* amorphous Ga2O3, O atom (bonded to 3 Ga; 3.13 Å from the defect) at an O vacancy (charge 0; the missing O was bonded to 3 Ga; nearest metals Ga at 1.5 Å, Ga at 1.6 Å, Ga at 2.5 Å, Ga at 3.3 Å and Ga at 3.3 Å): LAK on r²SCAN geometries (remark: such values missed their lab check; a learned potential made the glass) ¹⁷O quadrupolar coupling constant C_Q 4.61 MHz
* amorphous In-Ga-Zn-O (In:Ga:Zn = 1:2:1), O atom (bonded to 1 In and 2 Ga; 3.68 Å from the defect) at interstitial H (charge +1; as a hydroxyl; nearest metals Ga at 2.4 Å, In at 2.6 Å, In at 2.7 Å, In at 2.9 Å and In at 3.0 Å): LAK on r²SCAN geometries (remark: such values missed their lab check; a learned potential made the glass) ¹⁷O quadrupolar coupling constant C_Q -4.48 MHz
* amorphous In₂O₃ (a-In₂O₃), O atom (bonded to 4 In; 3.44 Å from the defect) at an O vacancy (charge +2; the missing O was bonded to 3 In; nearest metals In at 2.2 Å, In at 2.6 Å, In at 2.7 Å, In at 3.4 Å and In at 3.7 Å): r2SCAN (remark: such values missed their lab check; a learned potential made the glass; includes a lasting rearrangement of the glass) ¹⁷O quadrupolar coupling constant C_Q -2.85 MHz, quadrupolar asymmetry 0.27
* amorphous In-Ga-Zn-O (In:Ga:Zn = 2:1:1), O atom (bonded to 1 In, 1 Ga and 1 Zn; 2.93 Å from the defect) at interstitial H (charge -1; as H on metal; nearest metals Ga at 1.7 Å, Ga at 1.7 Å, Ga at 2.8 Å, Ga at 3.1 Å and Zn at 3.3 Å): HSE06 on r²SCAN geometries (remark: such values missed their lab check; a learned potential made the glass; usually not the lowest form at this charge) ¹⁷O quadrupolar coupling constant C_Q 5.34 MHz
* amorphous In-Ga mixed oxide with a molar In-to-Ga ratio of 1:2, O atom (bonded to 1 In and 2 Ga; 3.55 Å from the defect) at an O vacancy holding two H (charge +2; as one H on metal and a hydroxyl; the missing O was bonded to 4 Ga; nearest metals Ga at 1.8 Å, Ga at 2.0 Å, Ga at 2.2 Å, Ga at 2.2 Å and Ga at 3.3 Å): LAK on r²SCAN geometries (remark: such values missed their lab check; a learned potential made the glass) ¹⁷O quadrupolar coupling constant C_Q 4.70 MHz
* amorphous In-Ga mixed oxide with a molar In-to-Ga ratio of 1:1, O atom (bonded to 2 In and 1 Ga; 2.71 Å from the defect) at interstitial H (charge +1; as a hydroxyl; nearest metals In at 2.6 Å, Ga at 2.8 Å, In at 2.8 Å, Ga at 3.0 Å and Ga at 3.0 Å): HSE06 on r²SCAN geometries (remark: such values missed their lab check; a learned potential made the glass) ¹⁷O quadrupolar coupling constant C_Q 4.41 MHz
* a-InGaZnO₄ obtained at a quenching rate of 270 K ps⁻¹, O atom (bonded to 1 In, 1 Ga and 2 Zn at 1.83 to 2.18 Å), defect-free, quenched sample 2: r2SCAN (remark: such values missed their lab check; a learned potential made the glass) ¹⁷O quadrupolar coupling constant C_Q 2.87 MHz, quadrupolar asymmetry 0.80
* amorphous In-Ga-Zn-O (In:Ga:Zn = 3:1:2), O atom (bonded to 2 In, 1 Ga and 2 Zn; to 2 In, 1 Ga and 1 Zn without the defect; 2.86 Å from the defect) at interstitial H (charge -1; as H on metal; nearest metals Ga at 1.6 Å, Zn at 2.1 Å, In at 3.1 Å, Zn at 3.2 Å and In at 3.3 Å): LAK on r²SCAN geometries (remark: such values missed their lab check; a learned potential made the glass; usually not the lowest form at this charge; includes a lasting rearrangement of the glass) ¹⁷O quadrupolar coupling constant C_Q -3.57 MHz
* amorphous In-Ga-Zn oxide (In:Ga:Zn = 4:2:3), O atom (bonded to 2 In and 1 Ga; 2.64 Å from the defect) at an O vacancy holding two H (charge +2; as one H on metal and a hydroxyl; the missing O was bonded to 4 In; nearest metals In at 2.1 Å, In at 2.3 Å, In at 2.6 Å, In at 2.6 Å and In at 3.3 Å): LAK on r²SCAN geometries (remark: such values missed their lab check; a learned potential made the glass) ¹⁷O quadrupolar coupling constant C_Q 3.51 MHz
* amorphous In-Ga-Zn-O (In:Ga:Zn = 1:1:4), O atom (bonded to 1 Ga and 3 Zn; 2.76 Å from the defect) at interstitial H (charge -1; as H on metal; nearest metals Zn at 1.7 Å, Zn at 1.8 Å, Zn at 2.4 Å, Zn at 2.6 Å and Zn at 2.6 Å): HSE06 on r²SCAN geometries (remark: such values missed their lab check; a learned potential made the glass; usually not the lowest form at this charge) ¹⁷O quadrupolar coupling constant C_Q 2.46 MHz
* amorphous In-Zn oxide (In:Zn = 1:3), O atom (bonded to 2 In and 2 Zn; 3.46 Å from the defect) at interstitial H (charge -1; as a hydroxyl; nearest metals Zn at 2.0 Å, Zn at 2.2 Å, Zn at 2.6 Å, In at 2.6 Å and Zn at 2.7 Å): HSE06 on r²SCAN geometries (remark: such values missed their lab check; a learned potential made the glass; it may ionize in a larger cell; metals trap two of the electrons, and in HSE06 such forms are almost never as stable as charge +1) ¹⁷O quadrupolar coupling constant C_Q 1.21 MHz
* amorphous In-Ga mixed oxide with a molar In-to-Ga ratio of 1:5, O atom (bonded to 1 In and 2 Ga at 1.82 to 2.10 Å), defect-free, quenched sample 1: LAK on r²SCAN geometries (remark: such values missed their lab check; a learned potential made the glass) ¹⁷O quadrupolar coupling constant C_Q 4.47 MHz
* amorphous In-Ga-Zn-O (In:Ga:Zn = 2:2:1), O atom (bonded to 2 In and 2 Ga at 1.82 to 2.26 Å), defect-free, quenched sample 5: LAK on r²SCAN geometries (remark: such values missed their lab check; a learned potential made the glass) ¹⁷O quadrupolar coupling constant C_Q -2.82 MHz
* amorphous Ga-Zn mixed oxide with a molar Ga-to-Zn ratio of 1:2, O atom (bonded to 1 Ga and 2 Zn; 2.77 Å from the defect) at interstitial H (charge -1; as H on metal; nearest metals Zn at 1.6 Å, Zn at 1.7 Å, Zn at 2.9 Å, Ga at 3.0 Å and Zn at 3.2 Å): LAK on r²SCAN geometries (remark: such values missed their lab check; a learned potential made the glass; usually not the lowest form at this charge) ¹⁷O quadrupolar coupling constant C_Q -2.38 MHz
* amorphous In-Ga-Zn oxide (In:Ga:Zn = 2:1:2), O atom (bonded to 3 In at 2.02 to 2.18 Å), defect-free, quenched sample 3: HSE06 on r²SCAN geometries (remark: such values missed their lab check; a learned potential made the glass) ¹⁷O quadrupolar coupling constant C_Q 5.82 MHz
* amorphous In-Ga-Zn-O (In:Ga:Zn = 5:1:3), O atom (bonded to 3 In and 1 Zn; 2.62 Å from the defect) at an O vacancy holding one H (charge -1; as H on metal; the missing O was bonded to 3 In and 1 Zn; nearest metals In at 1.7 Å, Zn at 2.1 Å, In at 2.5 Å, In at 2.6 Å and In at 3.4 Å): LAK on r²SCAN geometries (remark: such values missed their lab check; a learned potential made the glass; it may ionize in a larger cell; metals trap two of the electrons, and in HSE06 such forms are almost never as stable as charge +1) ¹⁷O quadrupolar coupling constant C_Q 1.84 MHz